With PBEsol ΔSCF on r²SCAN+rVV10 geometries, we obtain for a C atom (in C9H24HfN3; bonded to 3 H and C; one of 3 alike) of the adsorbed product of the step O-H* + Hf(NEtMe)4 → O-Hf(NEtMe)3* + HNEtMe on am-SiO₂ with a surface OH concentration of 4.1 per nm² (areal coverage of 0.69 per square nanometer) (remark: its lab check passed, but had no case like this; one small patch, and a learned potential made the glass; the surface is metastable, as it has a lower form; the product may have lower forms) a core-level C 1s binding energy (from the vacuum level of the adsorbate-free surface, calibrated to one measured line) of 290.22 eV.

Calculations on a C atom (in C6H15O3Si; bonded to 2 H, O and C; one of 3 alike) of the adsorbed product of the step O-H* + Si(OEt)4 → O-Si(OEt)3* + EtOH on hydroxylated monoclinic HfO2(-111), with 2.3 terminal OH and 2.3 bridging OH per nm² (coverage 0.76 per nm²) with PBEsol ΔSCF on r²SCAN+rVV10 geometries (remark: its lab check passed, but had no case like this; the product may have lower forms) yield a core-level C 1s binding energy (from the vacuum level of the adsorbate-free surface, calibrated to one measured line) of 291.20 eV.

With r²SCAN ΔSCF on r²SCAN+rVV10 geometries, we obtain for a C atom (bonded to 2 H and C, and to 3 Ru of the surface) of intact adsorbed (2,4-dimethylpentadienyl)(ethylcyclopentadienyl)ruthenium on adsorbate-free Ru (0001) facet (areal coverage of 0.99 per square nanometer) (remark: its lab check passed, but had no case like this; partly dissociated, with a bond stretched by over 18%) a core-level C 1s binding energy (from the Fermi level, calibrated to one measured line) of 284.77 eV.

Calculations on a C atom (in C2H6N; bonded to 3 H and N; one of 4 alike) of reacted Sn(NMe2)4 (split into C4H12N2Sn (on W) and 2 × C2H6N (on W)) on adsorbate-free W (110) facet (areal coverage of 0.88 per square nanometer) with RPBE ΔSCF on r²SCAN+rVV10 geometries (remark: its lab check passed, but had no case like this; other products may be lower) yield a core-level C 1s binding energy (from the Fermi level, calibrated to one measured line) of 285.36 eV.

With PBEsol ΔSCF on r²SCAN+rVV10 geometries, we obtain for a C atom (in C2H5Zn; bonded to 3 H and C) of the adsorbed product of the step O-H* + ZnEt2 → O-ZnEt* + C2H6 on hydroxylated α-Al₂O₃(0001) surface with 15.3 bridging OH groups per nm² (areal coverage of 0.73 per square nanometer) (remark: its lab check passed, but had no case like this; the product may have lower forms) a core-level C 1s binding energy (from the vacuum level of the adsorbate-free surface, calibrated to one measured line) of 288.99 eV.

Calculations on a C atom (in C7H6O; bonded to H, O and C, and to Si of the surface) of reacted benzaldehyde (inserted into a surface Si-Si bond) on OH- and H-passivated Si(100)-2×1 (one of each per dimer, OH lining one side of the row and H the other) (areal coverage of 0.85 per square nanometer) with PBEsol ΔSCF on r²SCAN+rVV10 geometries (remark: its lab check passed, but had no case like this; other products may be lower) yield a core-level C 1s binding energy (from the vacuum level of the adsorbate-free surface, calibrated to one measured line) of 290.19 eV.

Calculations on a C atom (in C5MoO5; bonded to O and Mo, and to 3 Mo of the surface; one of 3 alike) of the adsorbed product of the step Mo(CO)6 → Mo(CO)5* + CO* on adsorbate-free Mo (110) facet (areal coverage of 0.89 per square nanometer) with RPBE ΔSCF on r²SCAN+rVV10 geometries (remark: its lab check passed, but had no case like this; the product may have lower forms) yield a core-level C 1s binding energy (from the Fermi level, calibrated to one measured line) of 284.61 eV.